FePtPdNi₅ (P4/mmm) was studied in PBEsol, where its net magnetic moment equals 0.8 μB per atom.
Hf2FeIr3 (Cmmm) (+0.75% uniaxial strain along [001]) was studied in N12, where its net magnetic moment equals 0.3 μB per atom.